According to ωB97X-D3(BJ), the gas-phase abstraction MoH2Cp2 + Cl → MoHCp2 + HCl has a Hirshfeld charge on the Mo in the first product of 0.36 e, a Cl-H distance (new bond in the second product) of 1.28 Å, a Cl-H Mayer bond order (new bond in the second product) of 0.99 and a Hirshfeld charge on the Cl in the second product of -0.13 e.
At the ωB97X-D3(BJ) level, the gas-phase reaction MoOCl4 + Si(OSiH3)3 → MoCl4 + Si(O)(OSiH3)3 (second reactant: a molecular model of an E′ centre, which is a threefold Si with an unpaired electron; surface modeled: silica) shows a Hirshfeld charge on the Mo in the first product of 0.61 e, a Si-O distance (new bond in the second product) of 1.67 Å, a Si-O Mayer bond order (new bond in the second product) of 1.19 and a Hirshfeld charge on the Si at the reaction site in the second product of 0.61 e.
At the ωB97X-D3(BJ) level, the vapor-phase conversion of MoF6 and SiH3 into MoF5 and SiH3F by an abstraction mechanism shows a Hirshfeld charge on the Mo in the first product of 1.08 e, a Si-F distance (new bond in the second product) of 1.61 Å, a Si-F Mayer bond order (new bond in the second product) of 1.06 and a Hirshfeld charge on the Si in the second product of 0.43 e.
According to ωB97X-D3(BJ), the gas-phase abstraction MoOF4 + SiH3 → MoOF3 + SiH3F has a Hirshfeld charge on the Mo in the first product of 1.05 e, a Si-F distance (new bond in the second product) of 1.61 Å, a Si-F Mayer bond order (new bond in the second product) of 1.06 and a Hirshfeld charge on the Si in the second product of 0.43 e.
At the ωB97X-D3(BJ) level, the gas-phase oxygen atom transfer reaction MoO2Cl2 + CO → MoOCl2 + CO2 shows a Hirshfeld charge on the Mo in the first product of 0.73 e, a C-O distance (new bond in the second product) of 1.16 Å, a C-O Mayer bond order (new bond in the second product) of 2.11 and a Hirshfeld charge on the C in the second product of 0.35 e.
According to ωB97X-D3(BJ), the vapor-phase conversion of MoO2F2 and SiH3 into MoO2F and SiH3F by an abstraction mechanism has a Hirshfeld charge on the Mo in the first product of 0.95 e, a Si-F distance (new bond in the second product) of 1.61 Å, a Si-F Mayer bond order (new bond in the second product) of 1.06 and a Hirshfeld charge on the Si in the second product of 0.43 e.
According to ωB97X-D3(BJ), the gas-phase reaction MoO2Br2 + Si(NH2)3 → MoO2Br + SiBr(NH2)3 (second reactant: a molecular model of a K centre, which is a threefold Si with an unpaired electron; surface modeled: silicon nitride) has a Hirshfeld charge on the Mo in the first product of 0.83 e, a Si-Br distance (new bond in the second product) of 2.24 Å, a Si-Br Mayer bond order (new bond in the second product) of 1.05 and a Hirshfeld charge on the Si in the second product of 0.43 e.
At the ωB97X-D3(BJ) level, the vapor-phase conversion of MoO2I2 and SiH3 into MoO2I and SiH3I by an abstraction mechanism shows a Hirshfeld charge on the Mo in the first product of 0.79 e, a Si-I distance (new bond in the second product) of 2.42 Å, a Si-I Mayer bond order (new bond in the second product) of 1.14 and a Hirshfeld charge on the Si in the second product of 0.28 e.